Simulation summary

Ge2MgO6Zn [R3, no. 146] was studied in PBEsol, where its elastic stiffness coefficient c13 equals 88.24 GPa, its elastic stiffness coefficient c33 equals 270.6 GPa, its elastic stiffness coefficient c44 equals 55.63 GPa, its Poisson's ratio (Voigt–Reuss–Hill average) equals 0.303, its isotropic aggregate V_P equals 7.148 km s⁻¹ and its aggregate shear-wave velocity V_S equals 3.803 km s⁻¹.

Within PBE, GaInLu2O6 [P-6m2, no. 187] is found to have an elastic stiffness coefficient c13 of 118.3 GPa, an elastic stiffness coefficient c33 of 215.4 GPa and an elastic stiffness coefficient c44 of 79.59 GPa.

Within PBEsol, CuNiRu [I4mm, no. 107] is found to have an elastic stiffness coefficient c13 of 191.6 GPa, an elastic stiffness coefficient c33 of 270.9 GPa, an elastic stiffness coefficient c44 of 135.6 GPa, a direction-averaged Drude plasma frequency of 5.507 eV, a free-carrier plasma energy in the ab plane of 5.894 eV and an ω_p ∥ c of 4.634 eV.

HgMg3S4 [P3m1, no. 156] was studied in PBE, where its elastic stiffness coefficient c13 equals 38.38 GPa, its elastic stiffness coefficient c33 equals 81.92 GPa, its elastic stiffness coefficient c44 equals 16.57 GPa, its Poisson's ratio (Voigt–Reuss–Hill average) equals 0.350, its isotropic aggregate V_P equals 4.744 km s⁻¹ and its aggregate shear-wave velocity V_S equals 2.280 km s⁻¹.

Within PBEsol, rutile VO2 [P42/mnm] is found to have an elastic stiffness coefficient c13 of 164.6 GPa, an elastic stiffness coefficient c33 of 435.1 GPa, an elastic stiffness coefficient c44 of 135.3 GPa and a Poisson's ratio (Voigt–Reuss–Hill average) of 0.293.

Al2F9Ga [P4/mmm, no. 123] was studied in PBEsol, where its elastic stiffness coefficient c13 equals 36.58 GPa, its elastic stiffness coefficient c33 equals 316.6 GPa, its elastic stiffness coefficient c44 equals 41.81 GPa, its Poisson's ratio (Voigt–Reuss–Hill average) equals 0.274, its isotropic aggregate V_P equals 8.407 km s⁻¹ and its aggregate shear-wave velocity V_S equals 4.689 km s⁻¹.

Within PBE, C2MoSi [P-4m2, no. 115] is found to have an elastic stiffness coefficient c13 of 165.7 GPa, an elastic stiffness coefficient c33 of 340.8 GPa and an elastic stiffness coefficient c44 of 67.47 GPa.

SnCdS2 [P4/mmm] was studied in PBEsol, where its elastic stiffness coefficient c13 equals 32.46 GPa, its elastic stiffness coefficient c33 equals 146.0 GPa, its elastic stiffness coefficient c44 equals 21.53 GPa, its Poisson's ratio (Voigt–Reuss–Hill average) equals 0.308, its isotropic aggregate V_P equals 4.430 km s⁻¹ and its aggregate shear-wave velocity V_S equals 2.332 km s⁻¹.

Within PBE, O6Pb2SnTi [P4mm, no. 99] is found to have an elastic stiffness coefficient c13 of 75.64 GPa, an elastic stiffness coefficient c33 of 64.01 GPa, an elastic stiffness coefficient c44 of 23.72 GPa, a Poisson's ratio (Voigt–Reuss–Hill average) of 0.320, an isotropic aggregate V_P of 4.020 km s⁻¹ and an aggregate shear-wave velocity V_S of 2.069 km s⁻¹.

Within r²SCAN+D3(BJ)-ATM, Al2AsSb [P3m1, no. 156] is found to have an elastic stiffness coefficient c13 of 33.57 GPa, an elastic stiffness coefficient c33 of 133.7 GPa, an elastic stiffness coefficient c44 of 33.12 GPa, a Poisson's ratio (Voigt–Reuss–Hill average) of 0.259, a H_V (empirical estimate) of 5.691 GPa and an isotropic aggregate V_P of 5.355 km s⁻¹.

Within PBE+D3(BJ), HfAsI [P3m1] is found to have an elastic stiffness coefficient c13 of 8.95 GPa, an elastic stiffness coefficient c33 of 47.76 GPa and an elastic stiffness coefficient c44 of 14.95 GPa.

Within PBE+D3(BJ), BiSbSe2Te [R3m, no. 160] is found to have an elastic stiffness coefficient c13 of 26.32 GPa, an elastic stiffness coefficient c33 of 47.80 GPa, an elastic stiffness coefficient c44 of 33.16 GPa and a Poisson's ratio (Voigt–Reuss–Hill average) of 0.243.

Within PBEsol, delta-AuSn [P63/mmc] is found to have an elastic stiffness coefficient c13 of 66.21 GPa, an elastic stiffness coefficient c33 of 170.6 GPa and an elastic stiffness coefficient c44 of 28.90 GPa.

CNTi2 [P4/mmm, no. 123] was studied in PBE, where its elastic stiffness coefficient c13 equals 124.2 GPa, its elastic stiffness coefficient c33 equals 543.2 GPa, its elastic stiffness coefficient c44 equals 191.9 GPa, its direction-averaged Drude plasma frequency equals 5.757 eV, its free-carrier plasma energy in the ab plane equals 5.646 eV and its ω_p ∥ c equals 5.975 eV.

YB2 [P6/mmm] (on the lattice of ScB2) was studied in PBEsol, where its elastic stiffness coefficient c13 equals 201.9 GPa, its elastic stiffness coefficient c33 equals 565.3 GPa, its elastic stiffness coefficient c44 equals 281.6 GPa, its Poisson's ratio (Voigt–Reuss–Hill average) equals 0.204, its isotropic aggregate V_P equals 9.735 km s⁻¹ and its aggregate shear-wave velocity V_S equals 5.937 km s⁻¹.

GaAl4N5 [R3m] was studied in PBEsol, where its elastic stiffness coefficient c13 equals 83.26 GPa, its elastic stiffness coefficient c33 equals 428.1 GPa, its elastic stiffness coefficient c44 equals 99.46 GPa, its Poisson's ratio (Voigt–Reuss–Hill average) equals 0.256, its H_V (empirical estimate) equals 17.45 GPa and its isotropic aggregate V_P equals 9.560 km s⁻¹.

Within PBEsol, Ga2STe [R-3m, no. 166] is found to have an elastic stiffness coefficient c13 of 51.29 GPa, an elastic stiffness coefficient c33 of 83.63 GPa, an elastic stiffness coefficient c44 of 24.10 GPa, a Poisson's ratio (Voigt–Reuss–Hill average) of 0.352, an isotropic aggregate V_P of 3.958 km s⁻¹ and an aggregate shear-wave velocity V_S of 1.890 km s⁻¹.

BiGeSbTe4 [R-3m, no. 166] was studied in rVV10, where its elastic stiffness coefficient c13 equals 23.88 GPa, its elastic stiffness coefficient c33 equals 45.56 GPa, its elastic stiffness coefficient c44 equals 27.21 GPa and its Poisson's ratio (Voigt–Reuss–Hill average) equals 0.241.

Within PBEsol, AlGa4InP6 [R3, no. 146] is found to have an elastic stiffness coefficient c13 of 38.43 GPa, an elastic stiffness coefficient c33 of 173.9 GPa, an elastic stiffness coefficient c44 of 37.79 GPa, a Poisson's ratio (Voigt–Reuss–Hill average) of 0.261, a H_V (empirical estimate) of 6.982 GPa and an isotropic aggregate V_P of 5.975 km s⁻¹.

Within r2SCAN, C2NbTa [P4/mmm, no. 123] is found to have an elastic stiffness coefficient c13 of 115.8 GPa, an elastic stiffness coefficient c33 of 759.3 GPa and an elastic stiffness coefficient c44 of 195.2 GPa.

Al2CuNi [P4/mmm, no. 123] was studied in LDA, where its elastic stiffness coefficient c13 equals 144.2 GPa, its elastic stiffness coefficient c33 equals 196.7 GPa, its elastic stiffness coefficient c44 equals 124.1 GPa, its Poisson's ratio (Voigt–Reuss–Hill average) equals 0.307, its isotropic aggregate V_P equals 6.515 km s⁻¹ and its aggregate shear-wave velocity V_S equals 3.438 km s⁻¹.

CdSc2S4 [I-4] was studied in PBE, where its elastic stiffness coefficient c13 equals 20.06 GPa, its elastic stiffness coefficient c33 equals 34.46 GPa, its elastic stiffness coefficient c44 equals 12.75 GPa, its Poisson's ratio (Voigt–Reuss–Hill average) equals 0.325, its isotropic aggregate V_P equals 3.537 km s⁻¹ and its aggregate shear-wave velocity V_S equals 1.800 km s⁻¹.

LaLuO3 [P63/mmc] was studied in PBE, where its elastic stiffness coefficient c13 equals 84.34 GPa, its elastic stiffness coefficient c33 equals 194.6 GPa, its elastic stiffness coefficient c44 equals 64.72 GPa, its Poisson's ratio (Voigt–Reuss–Hill average) equals 0.303, its isotropic aggregate V_P equals 5.365 km s⁻¹ and its aggregate shear-wave velocity V_S equals 2.850 km s⁻¹.

GaAlCO [P63mc] was studied in PBEsol, where its elastic stiffness coefficient c13 equals 78.19 GPa, its elastic stiffness coefficient c33 equals 451.3 GPa, its elastic stiffness coefficient c44 equals 60.83 GPa, its Poisson's ratio (Voigt–Reuss–Hill average) equals 0.286, its isotropic aggregate V_P equals 7.896 km s⁻¹ and its aggregate shear-wave velocity V_S equals 4.323 km s⁻¹.